HSE gives a C dangling bond (backed by three Si, a C adatom on the hollow site) near the interface of SiO2 on the polar faces of 4H-SiC (model 3) (0.4 Å into the amorphous SiO2 from interface 1, the Si face, (0001), of 4H-SiC against SiO2) (remark: one site in one model; shallow levels aren't counted) a stable charge state at the VBM of 4H-SiC of 1 e and a stable charge state at the CBM of 4H-SiC of -1 e.